Simulation summary

CaScAg4 (Cmmm, No. 65) | r²SCAN | interband ε2 (3 eV): 7.3 | interband ε2 (5 eV): 4.8
WMnCo (Imma, No. 74) | r²SCAN | interband ε2 (3 eV): 25 | interband ε2 (5 eV): 12